PBEsol predicts that the (131) facet of CdZr4N6 (C2/m, No. 12) has a γ_surf of 1.17 J/m2.
r2SCAN predicts that the (103) facet of tricopper germanide (Cu3Ge) (I4/mmm, No. 139) has a γ_surf of 1.10 J/m2.
r2SCAN predicts that the (100) facet of NaCaPbInSe4 (Imma, No. 74) has a γ_surf of 0.36 J/m2.
r²SCAN+rVV10 gives the (103) facet of Ag3Mg2AuGe2Te8 (P-4, No. 81) a γ_surf of 0.43 J/m2.
r2SCAN gives the (331) surface of NbOsSb (F-43m) (remark: may be polar) a γ_surf of 2.15 J/m2.
r²SCAN+rVV10 gives the (102) facet of Ag2InAlTe4 (I-4, No. 82) a γ_surf of 0.45 J/m2.
r2SCAN predicts that the (100) facet of dilithium oxide (Li2O) (I4_1/amd, No. 141) has a γ_surf of 0.78 J/m2.
r2SCAN predicts that the (110) facet of CoNiBe2 (P4/mmm, No. 123) (NM calculation) has a γ_surf of 2.96 J/m2.
r²SCAN+rVV10 predicts that the (121) facet of (NO)F·4HF (Cc, No. 9) has a γ_surf of 0.18 J/m2.
r2SCAN gives the (010) facet of monoclinic aluminum orthoniobate (C2/m, No. 12) a γ_surf of 1.05 J/m2.
r2SCAN gives the (001) facet of sodium zinc antimonide (NaZnSb) (Pbca, No. 61) (remark: may be polar) a γ_surf of 0.63 J/m2.
r²SCAN+rVV10 predicts that the (150) facet of CuHg3GaTe5 (C222_1, No. 20) (remark: perhaps lowered by a distortion) has a γ_surf of 0.33 J/m2.
r²SCAN+rVV10 predicts that the (100) facet of Ga3GeSbAs2 (Imm2, No. 44) has a γ_surf of 0.85 J/m2.
r2SCAN predicts that the (11-20) facet of Sc3Ru4Sn (R3, No. 146) has a γ_surf of 1.62 J/m2.
r2SCAN predicts that the (120) surface of Cu3VO4 (Pmn21) (remark: perhaps lowered by a distortion) has a γ_surf of 0.37 J/m2.
r2SCAN gives the (211) facet of Fe2Ni3Pt3 (Im-3m, No. 229) a γ_surf of 2.18 J/m2.
r2SCAN gives the (301) facet of ThFe4Sb12 (Im-3, No. 204) (NM calculation) (remark: may be polar) a γ_surf of 1.08 J/m2.
r2SCAN predicts that the (110) surface of Ta2NbRh (Fm-3m) has a γ_surf of 2.59 J/m2.
r2SCAN predicts that the (210) facet of Ba2MgNbO6 (Fm-3m, No. 225) has a γ_surf of 0.93 J/m2.
r2SCAN gives the (001) facet of Mg2AsI6Br (C2/m, No. 12) a γ_surf of 0.02 J/m2.
r2SCAN gives the (21-30) facet of Fe8Co3Ni (P-3m1, No. 164) a γ_surf of 2.68 J/m2.
r²SCAN+rVV10 predicts that the (012) facet of Tl2PtAs4Se8 (P-1, No. 2) has a γ_surf of 0.21 J/m2.
r2SCAN predicts that the (10-17) facet of PbCd2TiO6 (R3, No. 146) has a γ_surf of 0.88 J/m2.
r2SCAN predicts that the (312) facet of pyrite-type tin(IV) oxide has a γ_surf of 1.58 J/m2.